aqueous reaction with reactants H₂O₂ and GeH₂(SiH₃)₂ and products GeH₂(OOH)(SiH₃) and SiH₄, undissociated molecules at 1 mol/L in pure water, no explicit solvent; ωB97M-V/C-PCM//B3LYP-D4 (remark: checked against only a few measurements); change in Gibbs energy on reaction at 25 °C: 2.1 kJ mol⁻¹
the aqueous reaction H2O + SiHBr(SiH3)2 → HBr + SiH(OH)(SiH3)2, undissociated molecules at 1 mol/L in pure water, no explicit solvent; ωB97M-V/C-PCM//B3LYP-D4 (remark: checked against only a few measurements); change in Gibbs energy on reaction at 25 °C: 12.8 kJ mol⁻¹
aqueous reaction with reactants H₂O₂ and SiF(OH)₂(OSiH₃) and products SiF(OH)₂(OOH) and SiH₃(OH), undissociated molecules at 1 mol/L in pure water, no explicit solvent; LC-ωPBE-D3(BJ)/SMD//B3LYP-D4 (remark: checked against only a few measurements); change in Gibbs energy on reaction at 25 °C: 38.3 kJ mol⁻¹
aqueous reaction with reactants H₂O₂ and SiH(GeH₃)₂(SiH₃) and products H₂O and Si(OH)(GeH₃)₂(SiH₃), undissociated molecules at 1 mol/L in pure water, no explicit solvent; r2SCAN-D4/SMD//B3LYP-D4 (remark: checked against only a few measurements); change in Gibbs energy on reaction at 25 °C: -391.3 kJ mol⁻¹
aqueous reaction with reactants Si(OH)(NH₂)(SiH₃)₂ and H₂O₂ and products Si(OH)(NH₂)(SiH₃)(OSiH₃) and H₂O, undissociated molecules at 1 mol/L in pure water, no explicit solvent; LC-ωPBE-D3(BJ)/SMD//B3LYP-D4 (remark: checked against only a few measurements); change in Gibbs energy on reaction at 25 °C: -527.5 kJ mol⁻¹
aqueous reaction H2O + [Si(OH)3(OGa(OH)3)]⁻ → Si(OH)4 + [Ga(OH)4]⁻, undissociated molecules at 1 mol/L in pure water, no explicit solvent; ωB97M-V/C-PCM//B3LYP-D4 (remark: checked against only a few measurements); change in Gibbs energy on reaction at 25 °C: 24.8 kJ mol⁻¹
aqueous reaction with reactants H₂O₂ and SiH₂(OH)(SiH₃) and products H₂O and SiH₂(OH)(OSiH₃), undissociated molecules at 1 mol/L in pure water, no explicit solvent; LC-ωPBE-D3(BJ)/SMD//B3LYP-D4 (remark: checked against only a few measurements); change in Gibbs energy on reaction at 25 °C: -524.8 kJ mol⁻¹
aqueous reaction with reactants HF and SiF₂(CH₂SiH₃)₂ and products SiH₃(CH₃) and SiF₃(CH₂SiH₃), undissociated molecules at 1 mol/L in pure water, no explicit solvent; r2SCAN-D4/SMD//B3LYP-D4 (remark: checked against only a few measurements; the continuum hydrates HF too weakly); change in Gibbs energy on reaction at 25 °C: -127.4 kJ mol⁻¹